First-principles data

GaAs, chlorine substitutional on arsenic (Cl_As), N↑ − N↓ equivalent to 0 μB at q = +2 and 1 μB at q = +1
functional: r2SCAN + one-dimensional multiphonon theory with HSE06 coupling
remark: one charge is never the lowest (negative U); one charge would lose its carrier to a band; such values missed their lab check badly, and real capture can be far faster
direct multiphonon-emission cross section for conduction-band electron capture at 300 K, q = +2: 2.6e-14 cm²

GaN, gallium vacancy complexed with an iron substitutional on gallium (V_Ga–Fe_Ga), N↑ − N↓ equivalent to 5 μB at q = -1 and 6 μB at q = -2
functional: HSE06 + one-dimensional multiphonon theory
remark: may be a broken-symmetry spin state; the spin is unsure; the carrier's state changes on the way, so the curve is extrapolated; from an extrapolated curve; such values missed their lab check badly, and real capture can be far faster
direct multiphonon-emission cross section for conduction-band electron capture at 300 K, q = -1: 9.5e-22 cm²
direct multiphonon-emission cross section for conduction-band electron capture at 150 K, q = -1: 1.3e-22 cm²
direct multiphonon-emission cross section for conduction-band electron capture at 450 K, q = -1: 4.7e-21 cm²
electron capture coefficient Cn at 300 K by direct multiphonon capture, initial charge state -1: 2.5e-14 cm³/s
Ea of the electron capture cross section around 300 K, defect initially in charge state -1: 0.09 eV

ZnO, vanadium substitutional on zinc, N↑ − N↓ equivalent to 0 μB at q = +3 and 1 μB at q = +2
functional: HISS + one-dimensional multiphonon theory with HSE06 coupling
remark: from an extrapolated curve; other routes probably dominate; depends on where the coupling is taken; such values missed their lab check badly, and real capture can be far faster
direct multiphonon-emission cross section for conduction-band electron capture at 300 K, q = +3: 2.3e-21 cm²

beta-Ga2O3 in C2/m, As on Ga's site, on the Ga site with 4 O neighbours at a mean 1.84 Å, net spin 0 μB at charge +2 and 1 μB at charge +1
functional: r2SCAN + one-dimensional multiphonon theory with HSE06 coupling
remark: one charge is never the lowest (negative U); from an extrapolated curve; other routes probably dominate; such values missed their lab check badly, and real capture can be far faster
direct multiphonon-emission cross section for conduction-band electron capture at 300 K, q = +2: 6.9e-15 cm²

rutile GeO₂ in P4₂/mnm, copper substitutional on germanium (Cu_Ge), N↑ − N↓ equivalent to 2 μB at q = -1 and 1 μB at q = -2
functional: r2SCAN + one-dimensional multiphonon theory with HSE06 coupling
remark: such values missed their lab check badly, and real capture can be far faster
direct multiphonon-emission cross section for conduction-band electron capture at 300 K, q = -1: 4.7e-18 cm²

Si, arsenic on a lattice site complexed with arsenic on a lattice site (As_Si–As_Si), N↑ − N↓ equivalent to 1 μB at q = +1 and 0 μB at q = 0
functional: HSE06 + one-dimensional multiphonon theory
remark: it has rearranged away from the named sites; the pair isn't bound at some charges; one vibration describes it poorly; from an extrapolated curve; such values missed their lab check badly, and real capture can be far faster
hole-capture cross section of the 0 charge state at 300 K, direct multiphonon process: 2.1e-15 cm²
hole-capture cross section of the 0 charge state at 150 K, direct multiphonon process: 3.6e-15 cm²
hole-capture cross section of the 0 charge state at 450 K, direct multiphonon process: 1.4e-15 cm²
nonradiative hole capture coefficient at 300 K, direct multiphonon emission, for a centre initially in charge state 0: 3.2e-08 cm³/s
Ea of the hole-capture cross-section σp(T) around 300 K (initial charge state q = 0): -0.03 eV

A-type La₂O₃, germanium substitutional on lanthanum (Ge_La), total magnetization (μB): 1 for q = 0, 0 for q = -1, metastable minimum for q = 0
functional: DD-r2SCAN + one-dimensional multiphonon theory with HSE06 coupling
remark: one charge is never the lowest (negative U); the host also self-traps holes; other routes probably dominate; such values missed their lab check badly, and real capture can be far faster
hole-capture cross section of the -1 charge state at 300 K, direct multiphonon process: 1.4e-20 cm²

ZnGaInO₄ in P2/m, tin substitutional on indium complexed with a nitrogen substitutional on oxygen (Sn_In–N_O), cation-ordered cell, In site with 6 O neighbours (mean In–O 2.19 Å), O site with 1 Ga + 3 In neighbours (mean 2.15 Å), total moment 1 μB at q = +1 and 0 μB at q = 0
functional: HSE06 + one-dimensional multiphonon theory
remark: the pair isn't bound at some charges; other routes probably dominate; such values missed their lab check badly, and real capture can be far faster
direct multiphonon-emission cross section for conduction-band electron capture at 300 K, q = +1: 7.6e-20 cm²
direct multiphonon-emission cross section for conduction-band electron capture at 150 K, q = +1: 2.6e-20 cm²
direct multiphonon-emission cross section for conduction-band electron capture at 450 K, q = +1: 1.8e-19 cm²
electron capture coefficient Cn at 300 K by direct multiphonon capture, initial charge state +1: 1.8e-12 cm³/s
Ea of the electron capture cross section around 300 K, defect initially in charge state +1: 0.05 eV